At the DFT-PBEsol level, the band of the rock of NH2 bonded to Si (2 modes per cell) at the reacting site after the step N-H* + HfCl4 → N-HfCl3* + HCl on Si(100)-(2×1), with one NH2 and one H on each dimer, and every NH2 on the same side of the row (1.2 nm² cell) (remark: not checked against measurements; the product may have lower forms; rough, from few k-points) shows an infrared band strength per cell, summed over the two in-plane axes of 140 km/mol.
At the DFT-PBEsol level, the band of the O-H stretch of OH bonded to Si (3 modes per cell) at the reacting site before the step O-H* + HfCl4 → O-HfCl3* + HCl on α-cristobalite SiO2(101) with 4.9 single silanols per nm² (1.6 nm² cell) (remark: not checked against measurements; rough, from few k-points) shows an infrared band strength per cell, summed over the two in-plane axes of 1200 km/mol.